DFT results

compound, space group, case, functional, result
In2PaBr6, P21/c, -, r2SCAN+rVV10, rms vibrational amplitude of indium along a single axis at T = 298 K 0.244 Å; rms vibrational amplitude of protactinium along a single axis at T = 298 K 0.170 Å; rms vibrational amplitude of bromine along a single axis at T = 298 K 0.208 Å
Hf3Zn3N, Fd-3m, -, r2SCAN, rms vibrational amplitude of hafnium along a single axis at T = 0 K 0.029 Å; rms vibrational amplitude of zinc along a single axis at T = 0 K 0.042 Å; rms vibrational amplitude of nitrogen along a single axis at T = 0 K 0.051 Å
ZnInGaO₄, #63, at T = 300 K, r2SCAN, third-order force as a percentage of the second-order force for classical thermal displacements 17; % of heat-carrying phonon scattering from 4ph processes 8; percentage contribution of tunneling to thermal conductivity 2
Zn2SnSiN4, Pmn21, -, r2SCAN, powder SHG coefficient 1.81 pm/V; largest nonlinear optical coefficient d with fundamental and second harmonic polarised in the same direction 4.36 pm/V; Miller δ 0.018 pm/V